triclinic C22H24S4 (P-1) was studied in TASK, where its calculated smallest direct gap equals 2.263 eV.
triclinic C4H20B4Cl2N2O6 (P-1) (at 3 GPa) was studied in revM06, where its calculated smallest direct gap equals 7.307 eV.
hexagonal ScGaO3 (P63/mmc) was studied in HSE06, where its calculated smallest direct gap equals 3.778 eV.
Within r2SCAN, monoclinic ordered Sr0.75Ca0.25O3 (C2) (+3.6% shear strain between [010] and [001]) is found to have a calculated smallest direct gap of 2.865 eV.
Within evGW0@r²SCAN, orthorhombic B4BiAsSb2 (Amm2) (+0.8% biaxial strain in the (001) plane) is found to have a calculated smallest direct gap of 0.990 eV and a median energy of the optical transitions of 5.224 eV.
monoclinic C5H5NO3S (P21/c) (at 6 GPa) was studied in r²SCAN+D3(BJ), where its calculated smallest direct gap equals 3.127 eV.
Within evGW@r²SCAN, orthorhombic Li2AuTaSe2S2 (Fmm2) is found to have a calculated smallest direct gap of 2.435 eV.
In the lab, WO3 (P21/c) shows a smallest direct gap of 3.5 eV (direct optical gap, photoelectrochemical). Within HSEsol, WO3 (Pbcn) is found to have a calculated smallest direct gap of 2.705 eV.
Within r2SCAN, cubic NaSrZrBiO6 (F-43m) (remark: doubtful) is found to have a calculated smallest direct gap of 2.180 eV.
Within MN12-SX, rhombohedral Mg2HfGeO6 (R3) (+3.6% uniaxial strain along [0001], other dimensions held) is found to have a calculated smallest direct gap of 5.633 eV.
monoclinic YGaAl2N4 (C2/m) (on the lattice of InGaAl2N4) was studied in HSE06, where its calculated smallest direct gap equals 3.088 eV.
orthorhombic K8NaLi3P4 (Imm2) was studied in PBEsol, where its calculated smallest direct gap equals 0.554 eV.